Calculations on the reaction HI* → H* + I* on Ir(111) precovered with 3.1 acac per nm² (1.61 nm² cell, acac: acetylacetonate) with rev-vdW-DF2 (remark: the layer has a lower arrangement that the search missed; the barrier may be far too high, as the path may not begin at the reactant's lowest pose; the layer rearranges into a higher form than its reference, and a lower one may exist; the search may have missed a lower arrangement of the layer; the saddle is mainly another motion than the bond's breaking) yield an I–H distance in the transition state, breaking bond of 1.65 angstrom, a ν<sub>imag</sub> of the transition state (magnitude, slab frozen) of 253 1/cm, a net adsorbate charge at the transition state from Bader analysis of 0.16 e and a ZPE difference between transition state and initial state of -0.01 eV. With rev-vdW-DF2, we obtain for HI* → H* + I* on Cl-precovered Mo(110) (8.9 Cl/nm²) (periodic surface cell of 1.12 square nanometres) (remark: the layer rearranges into a higher form than its reference, and a lower one may exist; the barrier may be too low, as DFT didn't follow the whole path) an I–H distance in the transition state, breaking bond of 1.96 angstrom, a ν<sub>imag</sub> of the transition state (magnitude, slab frozen) of 704 1/cm, a net adsorbate charge at the transition state from Bader analysis of -0.33 e and a ZPE difference between transition state and initial state of -0.06 eV.